Calculated properties

Task: estimate the r2SCAN meta-GGA result for Ti-substituted Ta site in an a-Ta<sub>2</sub>O<sub>5</sub> stack with TiN(001) electrodes on both sides and 5.2 more O per square nanometre (d = 2.6 Å from the electrode's outermost plane, interface 1, 1 N + 6 O coordination, 8.6×10¹³ cm^-2) (remark: one site in one model).
Answer: electrons donated by the defect to the electrode (Bader) -0.34, nearest-neighbor distance of the Ti atom, to O 1.780 angstrom and Bader charge of the Ti atom 2.32 e